Formula; System; Theory; Remark; O 1s binding energy shift in the initial-state approximation, relative to the O mean in the pristine film [eV]; Initial-state oxygen 1s core-electron binding energy minus that of the same atom without the defect [eV]
amorphous InGaZnO4 (cooled at 270 K/ps); "O atom (bonded to 1 In, 1 Ga and 2 Zn; to 1 In, 1 Ga and 1 Zn without the defect; 3.99 Å from the defect) at interstitial H (charge +1; as a hydroxyl; nearest metals Zn at 2.3 Å, Zn at 2.4 Å, Ga at 2.5 Å, Ga at 2.8 Å and In at 3.2 Å)"; r²SCAN; "not checked against measurements; a learned potential made the glass; without the cell's charged background, about 0.2 eV higher per unit of positive charge; with the core hole its sign may differ"; 0.21; 0.46